## Mn2RuGaN (P4/mmm)
rMS-RPBEl results
net magnetic moment: 1.07 μB/atom

## hexagonal SrPdNi4 (P-6m2)
OFR2 results
net magnetic moment: 0.38 μB/atom

## hexagonal YRu2Hg3 (P6/mmm), lattice fixed to that of YRu2Zn3
PBEsol+SOC results
net magnetic moment: 0.14 μB/atom

## Ta3NbW2Co2 (Pmm2), on the lattice of Ta3NbW2Ru2
optB88-vdW results
net magnetic moment: 0.26 μB/atom